Simulation summary

Ca2W3O8 [Cm] by r2SCAN+U, at 0 K, by one route => Ps 48.8 μC cm⁻²
Li2Mg3HfW2O12 [R3] by r2SCAN+U, at 0 K, by one route => Ps 68.2 μC cm⁻²